DFT results

clean W(110), Ti atom (in C6H18N3Ti; bonded to 3 N, and to 2 W of the surface) of the adsorbed product of the step Ti(NMe2)4 → Ti(NMe2)3* + NMe2*, adsorption density 0.88 nm⁻² by RPBE ΔSCF on r2SCAN+rVV10 geometries (remark: not checked against measurements; the product may have lower forms; less sure for a transition metal in a compound) -> core-level Ti 2p3/2 binding-energy shift (relative to Ti bonded to 4 N in gaseous Ti(NMe2)4, after adding the adsorbate-free surface's work function) -1.44 eV
clean Al(111), Ti atom (bonded to 4 Cl, and to 4 Al of the surface) of intact adsorbed TiCl4, adsorption density 0.91 nm⁻² by r2SCAN ΔSCF on r2SCAN+rVV10 geometries (remark: not checked against measurements; less sure for a transition metal in a compound) -> ΔEB(Ti 2p3/2) relative to Ti bound to 4 Cl in TiCl4(g), with the adsorbate-free work function φ added to the Fermi-referenced EB -6.07 eV, Ti 2p3/2 binding-energy shift excluding final-state relaxation, with the pre-adsorption surface work function added (reference: Ti bonded to 4 Cl in gas-phase TiCl4) -2.29 eV, screening contribution to the Ti 2p3/2 binding energy shift with respect to Ti bound to 4 Cl in gaseous TiCl4, with the work function of the adsorbate-free surface added -3.78 eV
clean C54-TiSi2(001), surface Ti atom (bonded to 8 Si, and to F of the adsorbate; level with the adsorbate-free surface's top heavy atom; one of 3 alike) beside intact adsorbed hexafluorobutadiene, adsorption density 0.64 nm⁻² by RPBE ΔSCF on r2SCAN+rVV10 geometries (remark: its lab check passed, but had no case like this; the thin slab distorts; the surface is metastable, as it has a lower form; at best metastable, as a reacted form is lower) -> Ti 2p3/2 CLS relative to the substrate component 0.51 eV
uncovered (111) face of CoSi2 with a terminal silicon–cobalt–silicon trilayer, Ti atom (in Cl3Ti; bonded to 3 Cl, and to 4 Si and 3 Co of the surface) of reacted TiCl4 (split into Cl3Ti (on Co and Si) and Cl (on Co and Si)), adsorption density 0.91 nm⁻² by RPBE ΔSCF on r2SCAN+rVV10 geometries (remark: not checked against measurements; other products may be lower; less sure for a transition metal in a compound) -> ΔEB(Ti 2p3/2) relative to Ti bound to 4 Cl in TiCl4(g), with the adsorbate-free work function φ added to the Fermi-referenced EB -4.79 eV